First-principles data

| crystal | symmetry | system | theory | result |
|---|---|---|---|---|
| Co2In2Si3 | P-3m1, trigonal | no spin | r2SCAN meta-GGA | density 6.39 g/cm³; cohesive energy 4.28 eV/atom; states at Fermi level 0.321 per eV per atom |
| CsBa3V7RuAs8 | C2 | - | r2SCAN meta-GGA | formation energy -0.8 eV/atom |
| AsCuGa2Se2 | I-4m2, tetragonal | - | AFQMC on cohesion (against r2SCAN) | correction by AFQMC to the cohesive energy 0.05 eV per atom |
| N21Sc8Ti10 | Cm, monoclinic | - | r2SCAN meta-GGA | volume 11 Å³/atom |